Simulation summary

Formula  Symmetry  Functional  Mean atomic volume [Å³ per atom]
Mg2GaSn  I4/mmm  DFT-PBEsol  21.0